First-principles data

With DFT-r2SCAN, we obtain for an In atom (bonded to 6 O at 2.14 to 2.36 Å) in amorphous indium zinc oxide with an atomic In:Zn ratio of 1:1 (defect-free quenched configuration #1) (remark: such values missed their lab check, which had only other elements; a learned potential made the glass) a ¹¹⁵In quadrupolar coupling constant C_Q of -190 MHz and an electric field gradient asymmetry parameter of 0.86.

With LAK on r2SCAN geometries, we obtain for an In atom (bonded to 5 O; 3.18 Å from the defect) at interstitial H (charge +1; as a hydroxyl; nearest metals In at 2.6 Å, In at 2.6 Å, In at 3.0 Å, In at 3.1 Å and In at 3.2 Å) in amorphous mixed oxide of indium, gallium and zinc in the atomic proportions 10:1:1 (remark: such values missed their lab check, which had only other elements; a learned potential made the glass; includes a lasting rearrangement of the glass) a ¹¹⁵In quadrupolar coupling constant C_Q of -73 MHz.

Calculations on an In atom (bonded to 5 O; 3.21 Å from the defect) at interstitial H (charge -1; as a hydroxyl; nearest metals In at 2.6 Å, In at 2.6 Å, In at 3.2 Å, Ga at 3.3 Å and Zn at 3.7 Å) in amorphous In-Ga-Zn oxide (In:Ga:Zn = 3:1:1) with HSE06 on r2SCAN geometries (remark: such values missed their lab check, which had only other elements; a learned potential made the glass; metals trap two of the electrons, and in HSE06 such forms are almost never as stable as charge +1) yield a ¹¹⁵In quadrupolar coupling constant C_Q of 348 MHz.

Calculations on an In atom (bonded to 5 O; 3.56 Å from the defect) at an O vacancy holding one H (charge +1; as H on metal; the missing O was bonded to 1 In, 1 Ga and 1 Zn; nearest metals In at 2.0 Å, Zn at 2.0 Å, Ga at 3.4 Å, In at 3.6 Å and Zn at 4.1 Å) in underdense amorphous InGaZnO4 of density 4.75 g/cm³ with LAK on r2SCAN geometries (remark: such values missed their lab check, which had only other elements; a learned potential made the glass; the sign means little, as η is near 1) yield a ¹¹⁵In quadrupolar coupling constant C_Q of 107 MHz.

Calculations on an In atom (bonded to 6 O at 2.13 to 2.33 Å) in amorphous mixed oxide of indium, gallium and zinc in the atomic proportions 3:2:1 (defect-free quenched configuration #2) with DFT-r2SCAN (remark: such values missed their lab check, which had only other elements; a learned potential made the glass) yield a ¹¹⁵In quadrupolar coupling constant C_Q of 178 MHz and an electric field gradient asymmetry parameter of 0.40.

Calculations on an In atom (bonded to 6 O; 3.95 Å from the defect) at an O vacancy holding one H (charge +1; as H on metal; the missing O was bonded to 3 Ga; nearest metals Ga at 1.8 Å, Ga at 2.2 Å, Ga at 2.3 Å, Ga at 2.8 Å and Ga at 3.4 Å) in amorphous indium gallium oxide with an atomic In:Ga ratio of 1:5 with DFT-r2SCAN (remark: such values missed their lab check, which had only other elements; a learned potential made the glass; the sign means little, as η is near 1) yield a ¹¹⁵In quadrupolar coupling constant C_Q of -130 MHz and an electric field gradient asymmetry parameter of 0.95.

With LAK on r2SCAN geometries, we obtain for an In atom (bonded to 5 O; 2.65 Å from the defect) at interstitial H (charge -1; as a hydroxyl; nearest metals In at 2.6 Å, In at 2.7 Å, In at 2.7 Å, In at 3.2 Å and In at 3.2 Å) in In2O3 in the amorphous phase (remark: such values missed their lab check, which had only other elements; a learned potential made the glass; it may ionize in a larger cell; metals trap two of the electrons, and in HSE06 such forms are almost never as stable as charge +1; includes a lasting rearrangement of the glass) a ¹¹⁵In quadrupolar coupling constant C_Q of -306 MHz.

Calculations on an In atom (bonded to 6 O at 2.07 to 2.49 Å) in amorphous In-Ga oxide (In:Ga = 3:1) (defect-free, quenched sample 2) with r2SCAN with semicore states (remark: such values missed their lab check, which had only other elements; a learned potential made the glass) yield a ¹¹⁵In quadrupolar coupling constant C_Q of -311 MHz.

With DFT-r2SCAN, we obtain for an In atom (bonded to 5 O; 3.90 Å from the defect) at interstitial H (charge -1; as a hydroxyl; nearest metals Zn at 2.4 Å, Zn at 2.5 Å, Ga at 2.5 Å, Zn at 2.8 Å and In at 3.1 Å) in amorphous mixed oxide of indium, gallium and zinc in the atomic proportions 1:3:2 (remark: such values missed their lab check, which had only other elements; a learned potential made the glass; metals trap two of the electrons, and in HSE06 such forms are almost never as stable as charge +1; includes a lasting rearrangement of the glass) a ¹¹⁵In quadrupolar coupling constant C_Q of -246 MHz and an electric field gradient asymmetry parameter of 0.52.

With LAK on r2SCAN geometries, we obtain for an In atom (bonded to 4 O at 1.99 to 2.17 Å) in amorphous In-Ga-Zn oxide (In:Ga:Zn = 3:1:2) (defect-free, quenched sample 4) (remark: such values missed their lab check, which had only other elements; a learned potential made the glass) a ¹¹⁵In quadrupolar coupling constant C_Q of -353 MHz.

With DFT-r2SCAN, we obtain for an In atom (bonded to 5 O and 1 H; to 5 O without the defect; 1.91 Å from the defect) at interstitial H (charge -1; as H on metal; nearest metals In at 1.9 Å, In at 1.9 Å, In at 2.5 Å, In at 2.8 Å and Zn at 3.3 Å) in amorphous mixed oxide of indium, gallium and zinc in the atomic proportions 5:1:3 (remark: such values missed their lab check, which had only other elements; a learned potential made the glass; usually not the lowest form at this charge) a ¹¹⁵In quadrupolar coupling constant C_Q of 171 MHz and an electric field gradient asymmetry parameter of 0.63.

Calculations on an In atom (bonded to 6 O; 3.92 Å from the defect) at interstitial H (charge +1; as a hydroxyl; nearest metals In at 2.6 Å, In at 2.7 Å, Zn at 2.9 Å, In at 3.2 Å and In at 3.3 Å) in amorphous mixed oxide of indium, gallium and zinc in the atomic proportions 4:2:3 with HSE06 on r2SCAN geometries (remark: such values missed their lab check, which had only other elements; a learned potential made the glass) yield a ¹¹⁵In quadrupolar coupling constant C_Q of -172 MHz.

Calculations on an In atom (bonded to 6 O at 2.08 to 2.30 Å) in amorphous mixed oxide of indium, gallium and zinc in the atomic proportions 4:1:1 (defect-free quenched configuration #1) with LAK on r2SCAN geometries (remark: such values missed their lab check, which had only other elements; a learned potential made the glass) yield a ¹¹⁵In quadrupolar coupling constant C_Q of -193 MHz.

With HSE06 on r2SCAN geometries, we obtain for an In atom (bonded to 6 O at 2.07 to 2.58 Å) in amorphous In-Zn oxide (In:Zn = 5:1) (defect-free, quenched sample 2) (remark: such values missed their lab check, which had only other elements; a learned potential made the glass) a ¹¹⁵In quadrupolar coupling constant C_Q of 305 MHz.

With HSE06 on r2SCAN geometries, we obtain for an In atom (bonded to 5 O; 2.87 Å from the defect) at interstitial H (charge -1; as H on metal; nearest metals Ga at 1.6 Å, Ga at 2.5 Å, Ga at 2.5 Å, In at 2.9 Å and Ga at 3.2 Å) in amorphous indium gallium oxide with an atomic In:Ga ratio of 1:1 (remark: such values missed their lab check, which had only other elements; a learned potential made the glass; usually not the lowest form at this charge) a ¹¹⁵In quadrupolar coupling constant C_Q of -156 MHz.

Calculations on an In atom (bonded to 5 O; 3.90 Å from the defect) at an O vacancy holding two H (charge 0; as two H on metals; the missing O was bonded to 1 In and 2 Ga; nearest metals Ga at 1.8 Å, In at 2.1 Å, Ga at 2.5 Å, Zn at 3.3 Å and Ga at 3.4 Å) in amorphous mixed oxide of indium, gallium and zinc in the atomic proportions 2:3:1 with LAK on r2SCAN geometries (remark: such values missed their lab check, which had only other elements; a learned potential made the glass) yield a ¹¹⁵In quadrupolar coupling constant C_Q of 212 MHz.

With HSE06 on r2SCAN geometries, we obtain for an In atom (bonded to 6 O at 2.09 to 2.43 Å) in amorphous In-Ga-Zn oxide (In:Ga:Zn = 2:2:1) (defect-free, quenched sample 2) (remark: such values missed their lab check, which had only other elements; a learned potential made the glass; the sign means little, as η is near 1) a ¹¹⁵In quadrupolar coupling constant C_Q of 181 MHz.

With LAK on r2SCAN geometries, we obtain for an In atom (bonded to 4 O; to 5 O without the defect; 3.24 Å from the defect) at an O vacancy (charge +2; the missing O was bonded to 3 In; nearest metals In at 2.3 Å, In at 2.5 Å, In at 3.0 Å, In at 3.2 Å and In at 3.3 Å) in amorphous mixed oxide of indium, gallium and zinc in the atomic proportions 5:1:6 (remark: such values missed their lab check, which had only other elements; a learned potential made the glass; includes a lasting rearrangement of the glass) a ¹¹⁵In quadrupolar coupling constant C_Q of -173 MHz.

With DFT-r2SCAN, we obtain for an In atom (bonded to 5 O at 2.09 to 2.21 Å) in amorphous In-Ga-Zn oxide (In:Ga:Zn = 2:1:1) (defect-free, quenched sample 7) (remark: such values missed their lab check, which had only other elements; a learned potential made the glass; the sign means little, as η is near 1) a ¹¹⁵In quadrupolar coupling constant C_Q of 92 MHz and an electric field gradient asymmetry parameter of 0.99.

Calculations on an In atom (bonded to 5 O; to 6 O without the defect; 2.53 Å from the defect) at an O vacancy holding one H (charge +1; as H on metal; the missing O was bonded to 2 In and 2 Zn; nearest metals In at 2.1 Å, Zn at 2.2 Å, In at 2.5 Å, Zn at 2.7 Å and Zn at 2.7 Å) in amorphous indium zinc oxide with an atomic In:Zn ratio of 1:3 with DFT-r2SCAN (remark: such values missed their lab check, which had only other elements; a learned potential made the glass) yield a ¹¹⁵In quadrupolar coupling constant C_Q of 140 MHz and an electric field gradient asymmetry parameter of 0.86.

Calculations on an In atom (bonded to 5 O at 2.03 to 2.30 Å) in amorphous mixed oxide of indium, gallium and zinc in the atomic proportions 1:1:2 (defect-free quenched configuration #2) with DFT-r2SCAN (remark: such values missed their lab check, which had only other elements; a learned potential made the glass) yield a ¹¹⁵In quadrupolar coupling constant C_Q of -219 MHz and an electric field gradient asymmetry parameter of 0.68.

Calculations on an In atom (bonded to 5 O; 2.56 Å from the defect) at interstitial H (charge -1; as H on metal; nearest metals Zn at 1.7 Å, In at 2.0 Å, In at 2.6 Å, Zn at 3.0 Å and Ga at 3.1 Å) in amorphous In-Ga-Zn oxide (In:Ga:Zn = 1:2:1) with HSE06 on r2SCAN geometries (remark: such values missed their lab check, which had only other elements; a learned potential made the glass; usually not the lowest form at this charge) yield a ¹¹⁵In quadrupolar coupling constant C_Q of -318 MHz.

Calculations on an In atom (bonded to 6 O at 2.10 to 2.62 Å) in amorphous indium zinc oxide with an atomic In:Zn ratio of 2:1 (defect-free quenched configuration #1) with LAK on r2SCAN geometries (remark: such values missed their lab check, which had only other elements; a learned potential made the glass; the sign means little, as η is near 1) yield a ¹¹⁵In quadrupolar coupling constant C_Q of 200 MHz.